Computed values

Within G0W0@ωB97X-D3(BJ)//ωB97X-D3(BJ), gaseous Co(EtCp)(OH) (name: (ethylcyclopentadienyl)(hydroxo)cobalt) (remark: not checked against measurements) is found to have a binding energy of occupied level 37 (counted from the highest, with levels of like energy grouped) of 28.9 eV.